Simulation summary

tetragonal SrTiO$_{3}$, $\mathrm{Au_{Ti}}$, total spin moment of 1 μB in the 0 charge state and 0 μB in the -1 charge state by HISS (remark: one charge is never the lowest (negative U); depends on the cell's size; may include a distortion of the host itself; such values missed their lab check) → relaxation energy (charge 0, from the geometry of charge -1) 1.33 eV, Huang Rhys factor (charge 0, from the geometry of charge -1) 48, effective phonon energy (charge 0, along the 0/-1 configuration coordinate) 23 meV, relaxation energy (charge -1, from the geometry of charge 0) 1.39 eV, Huang Rhys factor (charge -1, from the geometry of charge 0) 51, effective phonon energy (charge -1, along the 0/-1 configuration coordinate) 23 meV